crystal; theory; remark; thermochemical threshold energy at 0 K [eV]
W⁺ + PF3 + 2e⁻ product channel in the electron ionization of gas-phase W(PF3); PBE0-D3(BJ)//ωB97X-D3(BJ); "not checked against measurements; a ground state's spin is unsure"; 8.83